First-principles data

Crystal & Space group & Case & Functional & Remark & Result \\
\hline
bare Si(001)-2×1 & - & reaction GeH3C4H9(g) → GeH2C4H9* + H* (dissociative adsorption) at neighbouring atoms of two dimers in one row (bare Si and bare Si), 2.36 nm² cell & transition-state theory on HSE06-D3(BJ)//r2SCAN+rVV10 & r2SCAN+rVV10 missed its lab check on barriers; a state with two lone dangling bonds may have a lower, spin-polarized form & base-10 log of the elementary-step rate constant, in s⁻¹, from the adsorbed initial state at 400 °C 9.1; base-10 log of the elementary-step rate constant, in s⁻¹, from the adsorbed initial state at 600 °C 9.9; base-10 log of the elementary-step rate constant, in s⁻¹, from the adsorbed initial state at 800 °C 10.4; base-10 log of the elementary-step rate constant, in s⁻¹, from the adsorbed initial state at 1000 °C 10.7 \\
2H-MoSe2 & P63/mmc & Fe on Mo's site & HSE06 & this method missed its lab check & maximum stable charge state 0.00 e \\